Crystal & Symmetry & Functional & Result \\
\hline
orthorhombic C5H4NI & Fdd2 & r2SCAN+rVV10 & I 5p orbital occupancy per atom 4.9; centre of gravity of the occupied I 5p states with respect to the top of the valence band -1.06 eV \\
orthorhombic CoCs2Br4Cl2 & Immm & r2SCAN+U+rVV10 & volume 30.4 Å³ per atom \\
PdTa3S6 & P63/mcm & r2SCAN & Fermi-level density of states g(E_F) in the presence of SOC 0.59 per eV per atom \\
orthorhombic CeCl2F2 & Cmmm & r2SCAN+rVV10 shifted to the HSE06 gap & refractive index n_a at 589 nm 2.90; refractive index for 589 nm light polarised parallel to the b-axis 2.32; n (E ∥ c, λ = 589 nm) 2.02 \\